Computed values

- tetragonal Ba₂Se₄Zr (space group I4/mmm, No. 139): r2SCAN electronic band gap at the r2SCAN level without SOC 0.57 eV
- monoclinic Al₅Co₄Si (space group C2/m, No. 12): r2SCAN real permittivity ε′ at 633 nm -4.2, imaginary part of the dielectric function at 633 nm 11